{"formula": "Sc3In2Te6", "sg": "C2/m", "xc": "DFT-PBEsol", "density of states within about 0.4 eV of the Fermi energy [states/eV per atom]": 0.288, "VRH shear modulus G [GPa]": 20.27, "Young's modulus (Voigt–Reuss–Hill average) [GPa]": 50.79, "ν (Hill average)": 0.253, "polycrystalline longitudinal elastic wave velocity v_l [km/s]": 3.286, "transverse sound velocity v_t of the polycrystalline aggregate [km/s]": 1.890}
{"formula": "Co4Ge4Zr3", "sg": "Immm, orthorhombic", "xc": "DFT-r2SCAN", "ΔH_f [eV atom⁻¹]": -0.58}
{"formula": "MgZn6Ga2", "sg": "Immm", "case": "(010) surface, 14.9 Å film", "xc": "DFT-PBEsol", "surface energy σ [J/m2]": 0.99}
{"formula": "As2La4PSb", "sg": "Cmmm, orthorhombic", "xc": "DFT-r2SCAN", "crystal density [g cm⁻³]": 5.827, "average nearest-neighbor distance [angstrom]": 3.086, "unit-cell parameter a [angstrom]": 8.858, "unit-cell parameter b [angstrom]": 12.51, "c-axis length [angstrom]": 4.415, "average distance from As to its 6 nearest neighbors [angstrom]": 3.128}